Task: estimate the r2SCAN result for the RhBiSe (001) surface (P2₁3) (t_film = 12.6 Å).
Answer: EA 4.50 eV

Q: What does r2SCAN give for a sheet of ScSiSe₃ (R-3) (4 layers thick)?
A: The EA is 4.88 eV.

Q: What does LDA give for the BaYAgSe₃ (110) surface (Cmcm) (t_film = 12.1 Å)?
A: The EA is 3.30 eV.

Task: estimate the MS-PBEl result for the (11-20) surface of BeHgS2 (R3m) (3.7 Å film).
Answer: EA 3.55 eV

Task: estimate the optB88-vdW result for a sheet of Sn₂PtSe₆ (P-31m) (4 layers thick).
Answer: EA 4.88 eV

Task: estimate the BEEF-vdW result for the (110) surface of Ba4TeI4 (C2/m) (9.2 Å film).
Answer: EA 2.78 eV

Q: What does WC give for the MgAg₂GeTe₄ (100) surface (I-42m) (t_film = 9.5 Å)?
A: The EA is 4.63 eV.

Q: What does PBEsol give for a sheet of LaAt₃?
A: The EA is 3.66 eV.

Task: estimate the HISS result for the Cs₄RuO₄ (100) surface (I4/m) (t_film = 4.3 Å) (remark: not the ground state).
Answer: EA 1.09 eV

Q: What does r2SCAN+D3(BJ) give for a sheet of Mg₂Al₂S₂Se₃ (P-3m1) (layer number N = 1)?
A: The EA is 2.89 eV.

Q: What does SG4 give for the Pb₃CdS₄ (100) surface (Imm2) (t_film = 10.1 Å)?
A: The EA is 3.99 eV.

Task: estimate the HSEsol result for the KNO₂ (010) surface (P2₁/c) (t_film = 14.3 Å).
Answer: EA 2.01 eV

Task: estimate the mBEEF result for the wurtz-stannite Ag₂ZnSiS₄ (010) surface (t_film = 13.8 Å).
Answer: EA 3.47 eV

Task: estimate the TASK result for the MgSiO₃ post-perovskite (110) surface (Cmcm) (t_film = 10.3 Å).
Answer: EA 0.50 eV

Task: estimate the r2SCAN result for a (010) film of ScAlO3 (about 8 Å thick (on the ordered crystal's own axes)).
Answer: EA 1.50 eV

Q: What does HSE06 give for the GeSi₅ (100) surface (Pmn2₁) (d_slab = 7.7 Å, hydrogen termination)?
A: The EA is 3.24 eV.